DFT results

Within DFT-PBEsol, ZnMn2Sr2As3 [I4mm, no. 107] (remark: not the ground state) is found to have a DOS at E_F of 0.598 states/eV per atom, an electron spin polarization in an energy window around E_F of -45.39 % and a maximum spin magnetic moment on a single atom of 2.662 μ_B.
Within DFT-PBE, niobium digermanide (NbGe2) [Cmcm, no. 63] is found to have a DOS at E_F of 0.535 states/eV per atom and a ΔE relative to Fddd of 128.0 meV per atom.
AgCo [R-3m, no. 166] was studied in DFT-PBE, where its DOS at E_F equals 0.949 states/eV per atom, its average electron speed at the Fermi level equals 3.647 10⁵ m/s, its electron spin polarization in an energy window around E_F equals -71.02 % and its maximum spin magnetic moment on a single atom equals 1.825 μ_B.
Within rev-vdW-DF2, Co3Mn3AsSbP [P-6, no. 174] (at 7.5 GPa) is found to have a DOS at E_F of 0.556 states/eV per atom, an electron spin polarization in an energy window around E_F of -62.22 % and a maximum spin magnetic moment on a single atom of 2.808 μ_B.
Within DFT-PBEsol, ordered In0.5Ga0.5As0.5Sb0.5 [R3m, no. 160] is found to have a DOS at E_F of 0.099 states/eV per atom.
rhodium aluminide (RhAl) [P-6m2, no. 187] (on the lattice of RhCo) was studied in DFT-PBE, where its DOS at E_F equals 0.610 states/eV per atom and its average electron speed at the Fermi level equals 5.835 10⁵ m/s.
Ta3Co3Ge2Si [P-6] was studied in revPBE, where its DOS at E_F equals 0.708 states/eV per atom.
MoCr2CN2 [Amm2, no. 38] (at 4 GPa) was studied in DFT-PBEsol, where its DOS at E_F equals 0.565 states/eV per atom.